Simulation summary

hydroxylated α-Al2O3(0001) surface with 15.3 bridging OH groups per nm², Cl atom (in Cl3HOW; bonded to W; one of 3 alike) of the adsorbed product of the step O-WCl4* + H2O → O-WCl3(OH)* + HCl (earlier: WCl5 binds at O-H and loses Cl as HCl), θ = 0.73 nm⁻² | r2SCAN on r2SCAN+rVV10 geometries (remark: the product may have lower forms) | Bader charge of Cl (ground state): -0.55 e | Bader charge of Cl (with the core hole, counting its charge): 0.07 e | adsorbate's gain of Bader electrons with the core hole (which overstates the charge transfer): 0.23 | range of the initial-state Cl 2p3/2 shifts over the like atoms (highest less lowest): 0.19 eV
the reaction Ir(C2H4)2(acac)* → Ir(CH3C(O)CC(CH3)O)(C2H4)2* + H* on Ir(111) precovered with 6.2 CH3 per nm², 1.61 nm² cell, acac: acetylacetonate | rev-vdW-DF2 (remark: this method missed its lab check on clean surfaces' barriers; it binds differently on the clean surface) | energy of the transition state less that on the clean surface, both relative to the gas: 2.44 eV
bare β-Si3N4(0001), C atom (in C2F3; bonded to 2 F and C, and to Si of the surface) of reacted hexafluorobutadiene (split into C2F3 (on N and Si), C2F2 (on N and Si) and F (on Si)), coverage 0.67 per nm² | HSE06 ΔSCF on r2SCAN+rVV10 geometries (remark: its lab check passed, but had no case like this; the surface is metastable, as it has a lower form; other products may be lower; less sure, as electrons probably drifted into a level that the hole pulls down) | core-level C 1s binding energy (from the vacuum level of the adsorbate-free surface, calibrated to one measured line): 294.84 eV
reaction Mo(CH2CHCH2)Cp(CO)2* + O* → Mo(CH2CHCH2)(CO)2* + cyclo[CH(O)CHCHCHCH]* on Mo(110) precovered with 9.1 O per nm², surface cell area 1.75 nm² | harmonic transition-state theory on r2SCAN+rVV10//rev-vdW-DF2 (remark: the same calculation in rev-vdW-DF2 missed its lab check on clean surfaces' barriers; the layer rearranges into a higher form than its reference, and a lower one may exist; the barrier may be too low, as DFT didn't follow the whole path; only an estimate, as no saddle converged; may be too fast, as any rise to the separated fragments isn't counted) | log10 of the forward rate constant in s⁻¹ (200 °C, per site at unit coverages): -29.3 | log10 of the forward rate constant in s⁻¹ (300 °C, per site at unit coverages): -21.7 | log10 of the forward rate constant in s⁻¹ (400 °C, per site at unit coverages): -16.3
GaN(0001) with 75% of the surface Ga atoms terminated by OH and 25% by H2O, after adsorption of 7.6 HCl/nm², removal of one surface atom as NH3(g), 1.05 nm² surface cell | HSE06//r2SCAN+rVV10 (remark: not checked against measurements; a rebuilt layer, which a real surface needn't reach; an upper bound; the polar slab has an unscreened field; the starting surface has a lower form) | removal energy (at the easiest site found, with any ligands taken from the surface): 1.61 eV
F_O in amorphous In-Ga-Zn-O (In:Ga:Zn = 4:2:3) | r2SCAN (remark: a learned potential made the glass; not checked against measurements; some of the neutral vacancies are shallow in r2SCAN, and may ionise in a larger cell) | standard deviation over sites of the Fermi level, counted upwards from the conduction band minimum, at which the ion takes two electrons and parts into a neutral O vacancy and a distant ion (charge +1): 0.15 eV
W(CO)3 on W(110) | rev-vdW-DF2 | longest W-C bond length within the adsorbate: 2.48 Å | W-O bond length within the adsorbate: 2.11 Å
a-GaZnO (Ga:Zn = 2:1), Ga atom (bonded to 4 O; 3.08 Å from the defect) at interstitial H (charge -1; as H on metal; nearest metals Ga at 1.6 Å, Ga at 2.7 Å, Zn at 3.0 Å, Zn at 3.0 Å and Ga at 3.1 Å) | LAK on r2SCAN geometries (remark: such values missed their lab check; a learned potential made the glass; usually not the lowest form at this charge) | quadrupole coupling C_Q of ⁷¹Ga: -19.8 MHz
Mg at an W site in a-W39Si23N38, average over sites | PBEsol on r2SCAN geometries (remark: not checked against measurements; a learned potential made the glass; sites were chosen for an easy hop of the host's atom) | binding energy to a neighbouring W vacancy (positive if they attract): 0.05 eV
oxygen monovacancy in the near-interface region of nitrogen-incorporated SiO2 on the 4H-SiC polar faces, 2.3 Å into the amorphous SiO2 from interface 1, the Si face, (0001), of 4H-SiC against nitrided SiO2, total charge 0, reaction: among the atoms of Si-Si + HF, a step that breaks Si-Si and F-H and forms Si-H, Si-H and Si-F | RPBE (remark: one path at one site in one model; a more direct path may be much lower; not checked against measurements) | energy of the transition state relative to the neutral site alone and HF in the gas: 2.43 eV
substrate-free Hf0.5Zr0.5O2 film 4 cation layers thick, cut parallel to the (110) plane of the non-polar Pbcn crystal, orientation given in the axes of a 5.0 × 5.7 × 5.2 Å cell, Hf planes alternating with Zr planes, 3 H2O per surface, in-plane cell area 39 Å² | one-shot HSE06 on r2SCAN+rVV10 orbitals and geometries (remark: this method missed its lab check; it may have no barrier to the lower form; some molecules are loosely bound and turn easily; sensitive to the arrangement of H; only metastable; the k-mesh can miss a band edge) | ionisation energy (from the bulk band edge, face with the higher vacuum level): 8.19 eV | ionisation energy (from the bulk band edge, face with the lower vacuum level): 7.64 eV
w-aluminium nitride, pair made of a Zn atom occupying an Al lattice site and a Zn atom occupying an Al lattice site, charge +1, spin 3/2, about Cs symmetry, nucleus: N with 3 Al at 1.89 to 1.91 Å and 1 Zn at 2.17 Å, with the most spin, mean of 2 alike | DD-PBE0 on HSE06 geometries | isotropic ¹⁴N hyperfine coupling a: 5.02 MHz | axial ¹⁴N hyperfine coupling b (A∥ = a + 2b): 9.32 MHz | quadrupole coupling eQVzz/h of ¹⁴N: 5.20 MHz | net spin on the atom (in its Voronoi cell): 0.583 electrons
a-GaZnO (Ga:Zn = 1:1), O atom (bonded to 1 Ga and 2 Zn; 2.54 Å from the defect) at interstitial H (charge -1; as H on metal; nearest metals Zn at 1.6 Å, Zn at 2.2 Å, Zn at 2.4 Å, Zn at 2.8 Å and Ga at 2.8 Å) | HSE06 on r2SCAN geometries (remark: such values missed their lab check; a learned potential made the glass; usually not the lowest form at this charge; includes a lasting rearrangement of the glass) | quadrupole coupling C_Q of ¹⁷O: 3.40 MHz
ordered AlSb0.5As0.5 [P-4m2], Ag atom occupying an Al lattice site, chemically ordered alloy | G₀W₀@r2SCAN + r2SCAN+rVV10 relaxation energies (remark: spin-orbit coupling matters here, and is left out; less sure for a partly filled d or f shell; a charge may not be stable; not converged with the cell's size; not checked against measurements) | transition level above valence band (-1/-2): 1.12 eV
4H-carborundum, pair made of a B atom occupying a Si lattice site and a Ga atom occupying a Si lattice site, ground-state structure at each charge state q | HSE06 (remark: not checked against measurements) | lowest principal value of the elastic dipole (positive if it expands the crystal) (charge 0): -8.6 eV | middle principal value of the elastic dipole (positive if it expands the crystal) (charge 0): 1.0 eV | highest principal value of the elastic dipole (positive if it expands the crystal) (charge 0): 2.2 eV
the reaction Ni(iPr-dad)2* → Ni(CH3CH(CH3)NCHCHNC(CH3)CH3)(iPr-dad)* + H* on Al/Ni-terminated NiAl(110) precovered with 7.3 CH3 per nm², 1.64 nm² cell, iPr-dad: 1,4-diisopropyl-1,4-diazabutadiene | harmonic transition-state theory on rev-vdW-DF2 (remark: this method missed its lab check on clean surfaces' barriers; the barrier may be too high, as the path starts above the reactants' lowest state; may be too fast, as any rise to the separated fragments isn't counted) | log10 of the forward rate constant in s⁻¹ (200 °C): 0.5 | log10 of the forward rate constant in s⁻¹ (300 °C): 2.6 | log10 of the forward rate constant in s⁻¹ (400 °C): 4.0 | log10 of the reaction probability per collision from the gas (300 °C, if the layer doesn't block it): -9.8
clean Co(0001), ordered monolayer of the alkyne C8H6 (R-C≡CH → RCC* + ½ H2, R = phenyl), surface density 4.76 molecules per nm², 2 in each cell | BEEF-vdW on rev-vdW-DF2 geometries (remark: this kind of calculation missed its lab check; such changes were mostly too negative) | change in work function on coating: -1.16 eV
TiSi2 [Cmcm], Hf on Si's site, the lowest of the inequivalent sites, rich limits set by the pure elements or spontaneous vacancies, ignoring other compounds | RPBE on r2SCAN geometries (remark: not checked against measurements) | solution energy (Ti-rich, Hf from bulk Hf): 0.29 eV | solution energy (Si-rich, Hf from bulk Hf): 0.97 eV
[Cr(C2H3N3)(H2O)5]³⁺ + C2H3N3 ⇌ [Cr(C2H3N3)2(H2O)4]³⁺ + H2O in water, ligand, in any protonation state: 1,2,4-triazole | LC-ωPBE-D3(BJ)/SMD//B3LYP-D4 with no outer waters (remark: the same calculation in ωB97M-V/SMD missed its lab check; the method's mean absolute error on like measurements is 10.4 log units) | log10 of the binding constant at 25 °C: 4.7
θ-CuAl2(001) (Al-terminated)/α-quartz SiO2(0001) (O-terminated) CSL interface with W in place of Cu, 1 solute per 1.08 nm², 3:5 surface unit cell match, twist angle 15°, SiO2 strain 3.5% and -0.4% | r2SCAN (remark: this method missed its lab check; an idealized interface, with no sites tried inside the SiO2; the partner has distorted; the conductor would break within itself first; the fracture surfaces are metastable; the bare oxygen-rich face may have a lower form) | Rice-Wang change in the work of separation per solute atom (negative if embrittling) (solute on the CuAl2 fracture surface): 0.74 eV | change in the work of separation per area (solute on the CuAl2 fracture surface): 0.11 J/m²
gas-phase SnH3Cl + AlH3 ligand-exchange product complex before dissociation into SnH4 and AlH2Cl, S = 0 | ωB97X-D3(BJ) | entropy at 298 K and 1 bar relative to the separated reactants: -118.0 J/(mol K) | Sn-Al distance (additional bond between the two reactants): 3.20 Å | Sn-Al Mayer bond order (additional bond between the two reactants): 0.17 | total Hirshfeld charge on the first reactant's atoms: 0.03 e
bare Ru(0001), gain peak (mostly the antisymmetric C-H stretch of CH3 bonded to C; the lower in wavenumber of 2 such) in the infrared difference spectrum (after less before, reacting groups only, field normal to the surface, 20 cm-1 line width) of the step SiH3(NiPr2) → SiH3* + NiPr2*, 1.0 nm² cell | r2SCAN+rVV10 (remark: such values missed their lab check in r2SCAN+rVV10; the product may have lower forms) | harmonic wavenumber: 3101 cm-1
wurtzite beryllium monoxide [P6_3mc], diffusion of O-site N via O vacancies, path: the lowest for long-range travel within one plane, charge -1 | r2SCAN (remark: a rival form or path lies close; not checked against measurements) | migration volume (positive if pressure raises the barrier): 4.6 Å³ | slope of the migration barrier with tensile biaxial strain in the (001) plane: -140 meV/% | slope of the migration barrier with tensile strain under uniaxial stress along [100] (minimum over orientations): -83 meV/% | slope of the migration barrier with tensile strain under uniaxial stress along [100] (maximum over orientations): 9 meV/%
single In adatom on Si(100)-(2×1), with one OH and one H on each dimer, and every OH on the same side of the row | r2SCAN+rVV10 (remark: this method missed its lab check on metal adatoms; may depend on the cell and k-mesh) | adsorption energy from the free atom (negative if bound): -1.456 eV
reaction cyclo[CH2CH2CH2CH2CH2]* → cyclo[CH2CH2CH2CH2CH]* + H* on Al/Cu-terminated η2-CuAl(001) (axes b < c < a) | harmonic transition-state theory on optB88-vdW//rev-vdW-DF2 (remark: the same calculation in rev-vdW-DF2 missed its lab check on barriers) | log10 of the forward rate constant in s⁻¹ (200 °C): -0.7 | log10 of the forward rate constant in s⁻¹ (300 °C): 1.5 | log10 of the forward rate constant in s⁻¹ (400 °C): 3.0 | log10 of the backward rate constant in s⁻¹ (300 °C, per site at unit coverages): -0.1 | log10 of the reaction probability per collision from the gas (300 °C): -9.9
indium gallium zinc oxide (InGaZnO4) [P2/m], pair made of a W atom occupying an In lattice site and Zn on the Ga site, Ga and Zn ordered in rows, charge +1, spin 1/2, on the In site with 6 O at a mean 2.19 Å, about C1 symmetry, nucleus: In with 6 O at 2.14 to 2.31 Å, 3.34 Å from the atom with the most spin, mean of 2 alike | HSE06 | quadrupole coupling eQVzz/h of ¹¹⁵In: 224 MHz | field-gradient asymmetry η: 0.61 | net spin on the atom (in its Voronoi cell): 0.015 electrons | net s spin on the atom (in its PAW sphere): 0.012 electrons | net p spin on the atom (in its PAW sphere): 0.004 electrons | net d spin on the atom (in its PAW sphere): 0.001 electrons
dissociation of adsorbed SiH3Cl into SiH2Cl* and H* on the Ni/Si-terminated (111) surface of NiSi at an EtCp precoverage of 1.9 nm⁻², surface cell area 1.54 nm² | harmonic transition-state theory on rev-vdW-DF2 (remark: this method missed its lab check on clean surfaces' barriers; no saddle, as the path falls straight to the products) | log10 of the backward rate constant in s⁻¹ (300 °C, per site at unit coverages): 1.5 | log10 of the reaction probability per collision from the gas (300 °C, if the layer doesn't block it): -0.5
low-cristobalite SiO2(101) (single-silanol coverage: 4.9 nm⁻²), band of the rock of CH2 bonded to C and O (mixed with the bend of OH bonded to C and Hf; skeletal bend at OH bonded to C and Hf; the 3rd highest in wavenumber of 3 such; one mode per cell) at the reacting site after the step O-HfCl3* + glycol → O-HfCl2(OCH2CH2OH)* + HCl (earlier: HfCl4 binds at O-H and loses Cl as HCl), cell area 1.6 nm² | r2SCAN+rVV10 (remark: the product may have lower forms) | share of the named motion in the band: 38 %
Si2Cl6 adsorbate on a clean In0.5Ga0.5As(110) substrate, coverage 0.69 per nm², reacted: split into Si2Cl5 (on As) and Cl (on Ga), 1 Si-Cl bond opened | rev-vdW-DF2//r2SCAN+rVV10 (remark: the same calculation in r2SCAN+rVV10 missed its lab check; the alloy is an ordered stand-in; other products may be lower) | reactive adsorption energy from the gas (negative if exothermic): -1.20 eV
amorphous mixed oxide of indium, gallium and zinc in the atomic proportions 2:3:1, Zn atom (bonded to 4 O; 3.77 Å from the defect) at an O vacancy (charge 0; the missing O was bonded to 3 In; nearest metals In at 1.8 Å, In at 2.0 Å, In at 2.5 Å, Zn at 3.4 Å and Ga at 3.5 Å) | r2SCAN (remark: not checked against measurements; a learned potential made the glass; with the core hole its sign may differ) | initial-state Zn 1s binding-energy shift (relative to its element's mean in the defect-free film): 0.51 eV | initial-state Zn 1s binding-energy shift (relative to the same atom without the defect): 0.05 eV
zirconium disilicide (ZrSi2) [Cmcm], interstitial Sn diffusion, c < a < b setting | r2SCAN | Bader charge of Sn (at the transition state): -0.02 e | magnetic moment of Sn (at the transition state): 0 μB | relaxation volume (at the transition state): 27.4 Å³ | shortest Sn-Zr distance (at the transition state): 2.72 Å | shortest Sn-Si distance (at the transition state): 2.83 Å
AlH2(N(CH3)2) adsorbed on Al/Cu-terminated θ-CuAl2(101) | optB88-vdW//rev-vdW-DF2 (remark: the same calculation in rev-vdW-DF2 missed its lab check) | adsorption energy (negative if bound): -2.01 eV | formation energy (against Al(s), CH4(g), NH3(g) and H2(g)): 0.15 eV